Calculated properties

[HSE06] rutile tin(IV) oxide (P42/mnm), silicon atom occupying a tin lattice site, charge +1, spin 1/2, about C2v symmetry, nucleus: Sn with 6 O at 2.06 to 2.09 Å, 4.87 Å from the atom with the most spin, mean of 4 alike (remark: the isotropic part lacks core polarization): tin-119 hyperfine tensor eigenvalue with the smallest absolute value = 9.05 MHz, intermediate-magnitude principal component of the tin-119 hyperfine interaction = 10.7 MHz, principal ¹¹⁹Sn hyperfine coupling constant of largest magnitude = 10.8 MHz
[r2SCAN] boron nitride (BN) (F-43m), interstitial magnesium (Mg_i) diffusion, path: the lowest for long-range travel, charge +2 (remark: a rival form or path lies close; not checked against measurements): migration energy Em at ΔV/V0 = -1.5% (hydrostatic) = 1.485 eV, migration energy Em at ΔV/V0 = +1.5% (hydrostatic) = 1.222 eV, migration energy at -2% biaxial strain in the (001) plane for the most favorable orientation = 1.581 eV, migration energy at +2% biaxial strain in the (001) plane for the most favorable orientation = 1.042 eV, migration energy at -1% strain under uniaxial stress along [110], most favorable orientation = 1.278 eV, migration energy at +1% strain under uniaxial stress along [110], most favorable orientation = 1.131 eV